Computed values

rev-vdW-DF2//r2SCAN+rVV10 gives the reaction In (second layer) + Si (top layer) → In (top layer) + Si (second layer) (direct exchange between the top two layers; the two bonded atoms swap places directly, with no adatom or vacancy to help) on clean silicon (001) 2×1 surface under an equibiaxial in-plane strain of +1.5% (slab model with a 2.44 nm² lateral cell) (remark: not checked against measurements) an E_rxn of -0.55 eV. ωB97M-V/SMD//B3LYP-D4 with no outer waters predicts that the aqueous conversion of [TiO(H3SiO4)(OH)2]⁻ (tetrahedral, singlet, ligand bound by 1 O, protonated at O ×3) to [Ti(H3SiO4)(OH)4]⁻ (trigonal bipyramidal, singlet, ligand bound by 1 O, protonated at O ×3) (balanced by liquid water; ligand, in any protonation state: silicate) (remark: not checked against measurements) has a ΔG⦵ at 25 °C of 15.6 kJ mol⁻¹. r2SCAN-D4//ωB97X-D3(BJ) predicts that gaseous WClBr⁻ (sextet, anion of: bromochlorotungsten) (remark: a ground state's spin is unsure; the ion may have a lower form) has an electronic energy of the quartet relative to the sextet of 0.52 eV. RPBE on rescaled rev-vdW-DF2 geometries gives the Hf_Rh substitutional defect 3.3 Å beneath the Si-terminated MnP-type RhSi(011) surface (b < a < c setting) (remark: the same calculation in rev-vdW-DF2 missed its lab check on pure metals) a substitutional energy of Hf at the Rh site (μ_Hf and μ_Rh from the pure solids) of 1.15 eV. r2SCAN+rVV10 predicts that the reaction Si-O + NH3 → Si-NH2 + H-O of one molecule with one Si-O bond in BPSG oxide with atomic ratios B/Si = 3/14 and P/Si = 2/14 (simulation cell Si₂₈B₆P₄O₇₅) (at one 1.63 Å bond selected for a low transition-state energy, attacked Si coordinated by 4 O, leaving O by 1 P and 1 Si, Si–O–P angle 151°) (remark: this method missed its lab check on reaction energies; the glass is a bond-switching model) has a ΔEr with respect to the isolated gas molecule and the empty glass host (exothermic if < 0) of -0.06 eV. TASK gives a Ga vacancy near the interface of Al2O3 on GaN(0001) (6.1 Å deep in GaN from interface 1, the Ga-polar (0001) face of GaN in contact with Al₂O₃, 4-fold N coordinated) (remark: one site in one model; the defect moves or rebonds away from this site; not converged with the cell's size; the same calculation in HSE06 missed its lab check) a defect transition level (+3/+2) above EV of GaN of 0.28 eV and a defect transition level (+2/0) above EV of GaN of 0.16 eV. B3LYP-D4/C-PCM predicts that the fourth transition state in the aqueous cleavage of the Al-O bond of Al(OH)2(H2O)-OSi(OH)3 (a cluster model of a silicate of Al) by two HF (3 further explicit waters, etchant at 1 mol/L, its parts already together, a path on which the metal first binds the new group; at this point: Al-O breaks) has an Al–O distance to the leaving group of 2.633 Å and an imaginary-mode frequency νi (magnitude) of 45 1/cm. r2SCAN meta-GGA gives an O atom (bonded to 2 In and 2 Zn; 3.85 Å from the defect) at an O vacancy holding one H (charge -1; as H on metal; the missing O was bonded to 1 Ga and 2 Zn; nearest metals Zn at 1.6 Å, Ga at 1.7 Å, Zn at 2.1 Å, Zn at 2.8 Å and Zn at 3.7 Å) in amorphous InGaZnO₄ with a low mass density of 5.24 g cm⁻³ (remark: not checked against measurements; a learned potential made the glass; it may ionize in a larger cell; metals trap two of the electrons, and in HSE06 such forms are almost never as stable as charge +1; without the cell's charged background, about 0.2 eV higher per unit of positive charge; with the core hole its sign may differ) an O 1s XPS binding energy shift (initial-state approximation) referenced to the mean of all O sites in the defect-free film of -0.59 eV and a defect-induced initial-state shift in the O 1s binding energy of the same atom of -0.14 eV. r2SCAN-D4//ωB97X-D3(BJ) gives the gas-phase dissociative ionization e⁻ + GaMe3(PH3) → GaMe3 + PH3⁺ + 2 e⁻ (remark: not checked against measurements) a 0 K thermochemical threshold energy of 10.01 eV. rev-vdW-DF2 with HSE06 band edges predicts that Si-site P (PSi) in zircon-type HfSiO₄ (atoms exchanged with reservoirs of the pure elements) (remark: not checked against measurements) has a formation energy for EF in the middle of the band gap of 2.05 eV and a preferred defect charge q with the electron chemical potential at mid-gap of 1 e. r2SCAN+rVV10 on rescaled rev-vdW-DF2 geometries gives Pt in place of one Mo atom 2.1 Å below the Mo(110) surface (remark: the same calculation in rev-vdW-DF2 missed its lab check on pure metals) a substitutional energy of Pt at the Mo site (μ_Pt and μ_Mo from the pure solids) of 0.37 eV and an energy of the impurity at this site relative to the same kind of site 4.4 Å deep (negative means more stable here) of 0.04 eV. r2SCAN meta-GGA gives polar orthorhombic ZrO₂ containing Si on 3.12% of cation sites and uncompensated V_O on 3.12% of O sites (zero stress, single Zr₃₁SiO₆₂ SQS, single domain, axis 1 ∥ long axis, axis 3 ∥ P (fluorite reference)) (remark: not checked against measurements) an elastic constant C11 of 333 GPa, an elastic constant C22 of 365 GPa, an elastic constant C33 of 349 GPa, an elastic constant C23 of 124 GPa, an elastic constant C13 of 101 GPa and an elastic constant C12 of 131 GPa. r2SCAN+rVV10 gives a single Ir adatom on Cu(110) under 3% of biaxial tension (remark: not checked against measurements; the adatom is metastable, as it's lower once it enters or rearranges the surface) a minimum activation energy for surface diffusion by hopping of 0.526 eV, a hopping diffusion barrier along the second easiest direction of 2.107 eV and an Ea for exchange with a surface atom of 0.337 eV. ωB97M-V//PBE0-D3(BJ) gives the gas-phase reaction Ge(OMe)4 + H2S → Ge(OMe)3(SH) + MeOH (remark: not checked against measurements; the barrier from the reactants' complex may be much higher) a Δ‡H (one step, 298 K, from separated reactants) of 72.7 kJ mol⁻¹, a Gibbs free energy of activation at 298 K and 1 bar (one step, relative to separated reactants) of 121 kJ mol⁻¹, a Gibbs free energy of activation at 500 K and 1 bar (one step, relative to separated reactants) of 152 kJ mol⁻¹ and a Gibbs free energy of activation at 700 K and 1 bar (one step, relative to separated reactants) of 183 kJ mol⁻¹. harmonic transition-state theory on optB88-vdW//rev-vdW-DF2 gives the dissociation of adsorbed CCC(CH₃)CO into adsorbed CCC(CH₂)CO and H on Ru(10-15) (remark: the same calculation in rev-vdW-DF2 missed its lab check on barriers) a log10(k1/s⁻¹), forward step, T = 200 °C of 4.1, a log10(k1/s⁻¹), forward step, T = 300 °C of 5.6, a log10(k1/s⁻¹), forward step, T = 400 °C of 6.7 and a base-10 logarithm of the per-site reverse rate constant in s⁻¹ at 300 °C and unit coverages of 5.4. HSE06 on r2SCAN geometries predicts that an In atom (bonded to 5 O; 2.80 Å from the defect) at interstitial H (charge -1; as H on metal; nearest metals In at 1.8 Å, Ga at 2.7 Å, In at 2.8 Å, Ga at 2.9 Å and Ga at 3.1 Å) in amorphous In-Ga oxide (In:Ga = 1:1) (remark: such values missed their lab check, which had only other elements; a learned potential made the glass; usually not the lowest form at this charge) has a ¹¹⁵In quadrupolar coupling constant C_Q of 274 MHz. PBEsol on rescaled r2SCAN geometries gives decohesion between adjacent (-201) planes in Ga₂O₃ (No. 12) (monoclinic β-Ga₂O₃ type, a > c > b, β = 104°, non-planar cut, two Ga-terminated faces interlocking by 0.03 Å) (remark: not checked against measurements) a Griffith work of fracture after relaxation in a 1×1 in-plane cell (both fracture surfaces together) of 1.569 J/m2. HSE06 on r2SCAN+rVV10 geometries predicts that an O–H⁺ bonded proton at the (100)-plane 180° domain wall in Pca2₁ orthorhombic Hf₀.₅Zr₀.₅O₂ (with the tetragonal pattern reversed and the polar layers in register, cations ordered in planes that alternate along c, charge +1, defect at (0.25, 0.25, 0.25) of the non-polar parent's cell, 4-fold O site, one defect per 51 Å² of wall, wall moving with oxygen crossing the cation plane) (remark: not checked against measurements) has an intrinsic domain-wall motion barrier (no defect) for the same wall area of 0.106 eV. rev-vdW-DF2//r2SCAN+rVV10 gives the reaction Hf(NEtMe)4 → HfC12H32N4(H)* (in which the surface's O-H bond parts, with what it took from the surface in brackets; Hf(NEtMe)4 = tetrakis(ethylmethylamido)hafnium) at a full inhibitor layer of butylphosphonic acid (bound by BuPO3H2 + OH* → PC4H10O3* + H2O; 3.3 per nm²) on amorphous HfO2 with 6.7 OH per nm² (1.19 nm² cell) (remark: not checked against measurements; one patch of a glass that a learned potential made) a final-state energy with products adsorbed, relative to reactants at infinite separation of 0.09 eV. r2SCAN+rVV10 gives the reaction HfCl4 → HfCl3* + Cl* at a full inhibitor layer of acetylacetone (enol) (bound by Hacac → C5H7O2* + ½ H2; 2.4 per nm²) on bare Pt(111) (1.67 nm² cell) a partial charge of the reacting Pt atom at the transition state from Bader analysis of 0.09 e, a partial charge of the reacting Hf atom at the transition state from Bader analysis of 2.51 e and a partial charge of the reacting Cl atom at the transition state from Bader analysis of -0.53 e. r2SCAN+rVV10 predicts that the band of the Si-Cl stretch of Cl bonded to Si (one mode per cell) at the reacting site after the step SiH2Cl2(g) → SiH2Cl* + Cl* (at two bonded surface atoms (bare Ge and bare Ge)) on otherwise H-covered Si(110) (1.3 nm² cell) (remark: the product may have lower forms) has an average interatomic distance in the bonds that stretch of 2.060 Å and an interatomic force constant along the bond axis, from the Cartesian Hessian of 14.6 eV/Å². ωB97M-V//ωB97X-D3(BJ) predicts that the gas-phase dissociation SnCl2(OEt)⁺ → SnCl(OEt)⁺ + Cl (remark: not checked against measurements; the ion is at best metastable) has an E_diss at 0 K of 2.77 eV. r2SCAN+rVV10 predicts that wurtzite AlN with Lu on 33.3% of the cation sites ((0001) film at +1% biaxial strain, one quasi-random Al32Lu16N48 cell) has a mean Z*⊥(Al), perpendicular to c of 2.64 e, a mean transverse (Born) effective charge Z*T of Al for displacement and polarization along c of 2.76 e, a mean Z*⊥(Lu), perpendicular to c of 2.84 e, a mean transverse (Born) effective charge Z*T of Lu for displacement and polarization along c of 3.19 e, a mean Z*⊥(N), perpendicular to c of -2.70 e and a mean transverse (Born) effective charge Z*T of N for displacement and polarization along c of -2.90 e. RPBE//rev-vdW-DF2 gives CCHCHCHCCHCHC adsorbed on Rh(111) (remark: the same calculation in rev-vdW-DF2 missed its lab check) a formation energy with CH₄(g) and H₂(g) as reference states of 10.43 eV.